Calculated properties

compound	case	theory	remark	E_f(strained) − E_f(unstrained) for q = -1 at E_F = E_VBM, hydrostatic ΔV/V_0 = +1.5% [meV]	formation energy shift for q = -1 at E_F = E_V under -2% in-plane biaxial strain on (001), energetically preferred orientation [meV]	formation energy shift for q = -1 at E_F = E_V under +2% in-plane biaxial strain on (001), energetically preferred orientation [meV]	change in defect formation energy at -1% strain under uniaxial stress along [110] for charge state -1, most favorable orientation, Fermi level at the VBM [meV]	change in defect formation energy at +1% strain under uniaxial stress along [110] for charge state -1, most favorable orientation, Fermi level at the VBM [meV]
cuprite (Cu2O)	Va_Cu-Cl_O, in its lowest form at each charge	HSE06	the supercell may bias an open shell's anisotropy; a charge isn't stable at this strain; not checked against measurements	39	-86	-84	-40	-28